H-terminated Si(001)-(2×1) under +1.5% biaxial strain, neutral N atom on Si's site, 2.44 nm² supercell by r2SCAN+rVV10 (remark: includes a rearrangement of the surface; the dopant has lost some of that site's bonds) => average N–host bond length for N in the second atomic layer 1.80 Å